First-principles data

Crystal & Space group & Theory & Result \\
\hline
Cu1 O6 Sr1 Te2 & C2/c & r²SCAN+U & E$_f$ -1.60 eV per atom \\
Al1 Ru2 Zr1 & Fm-3m & r2SCAN & interband imaginary permittivity ε″ at 3 eV 11; interband imaginary permittivity ε″ at 5 eV 15 \\
Ba1 In4 Sr3 & P4/mmm & r2SCAN & λ$_{dip}$ (reflectance) 570 nm; reflectivity at the dip wavelength 56 % \\
Ba1 In1 Sn3 & Cmcm & r2SCAN & Ba 5p orbital occupancy per atom 6.0; barium 5p band centre (filled states only, Fermi level at zero) -14.56 eV; In 5s orbital occupancy per atom 1.2; indium 5s band centre (filled states only, Fermi level at zero) -6.12 eV; In 5p orbital occupancy per atom 2.2; indium 5p band centre (filled states only, Fermi level at zero) -3.54 eV \\